At the DFT-LDA level, an antiparallel bilayer of HfS2 sliding from AbC AcB to AbC BaC stacking (under a vertical pressure of 4 GPa, sites lettered from the bottom, anions in capitals) (remark: the same calculation in r2SCAN+rVV10 missed its lab check) shows a width of a shear domain wall (Frenkel-Kontorova model) of 2.89 nm.